Calculated properties

Formula	Symmetry	Case	Functional	Remark	Result
wurtzite ZnO	P63mc	interstitial N	r2SCAN	-	Bader charge of the N atom (defect charge +1) -0.19 e; Bader charge of the N atom (defect charge 0) -0.51 e
single N-for-O substitution in an amorphous oxide with cation composition In:Ga:Zn = 1:2:1	-	E_F at the CBM, chemical potentials referenced to ½N2 and ½O2	r2SCAN	a learned potential made the glass; not checked against measurements, and a related check on crystals missed	standard deviation over sites of the formation energy (charge +1) 0.52 eV; standard deviation over sites of the formation energy (charge -1) 0.31 eV
a-In–Ga–Zn–O with cation ratio In:Ga:Zn = 1:1:2	-	O atom (bonded to 1 In, 1 Ga and 2 Zn; 3.13 Å from the defect) at interstitial H (charge -1; as a hydroxyl; nearest metals Zn at 2.4 Å, Zn at 2.4 Å, Zn at 2.5 Å, Ga at 2.8 Å and In at 3.0 Å)	r2SCAN	not checked against measurements; a learned potential made the glass; it may ionize in a larger cell; metals trap two of the electrons, and in HSE06 such forms are almost never as stable as charge +1; without the cell's charged background, about 0.2 eV higher per unit of positive charge; with the core hole its sign may differ	initial-state O 1s binding-energy shift (relative to its element's mean in the defect-free film) -0.48 eV; initial-state O 1s binding-energy shift (relative to the same atom without the defect) 0.10 eV
the gas-phase ligand exchange SiCl4 + AlH3 → SiHCl3 + AlH2Cl	-	-	ωB97M-V//ωB97X-D3(BJ)	not checked against measurements	transition-state enthalpy at 298 K (relative to the separated reactants, singlet path, step 1 of 2) 4.4 kJ/mol
gas-phase dissociation InH2(OEt) → InH2 + OEt	-	-	PBE0-D3(BJ)//ωB97X-D3(BJ)	not checked against measurements; a structure keeps a stray imaginary mode	bond dissociation energy at 0 K 3.11 eV
tetragonal Ti2CN	I41/amd	Al diffusion via vacancies, ordered-alloy cell, substitutional defect at Ti as a complex with a Ti monovacancy	r2SCAN	this method missed its lab check; diffusion in real samples may be far faster	activation energy of diffusion with equilibrium vacancies (against bulk Ti) 9.84 eV
•C≡Si3 defect near the interface of SiO2 on polar-face 4H-SiC in model 2	-	0.9 Å from the SiO2/4H-SiC(000-1) C-face interface (interface 2), on the 4H-SiC side	HISS	one site in one model; shallow levels aren't counted	stable charge with the Fermi level at the VBM of 4H-SiC 0.00 e; stable charge with the Fermi level at the CBM of 4H-SiC -1 e
gas-phase reaction GeH2(CO) → GeH2 + CO	-	-	a collision-limit estimate on r²SCAN-D4//PBE0-D3(BJ)	not checked against measurements	log10 of an upper bound on the high-pressure rate constant in s⁻¹ (200 °C) 4.8; log10 of an upper bound on the high-pressure rate constant in s⁻¹ (300 °C) 6.8; log10 of an upper bound on the high-pressure rate constant in s⁻¹ (400 °C) 8.2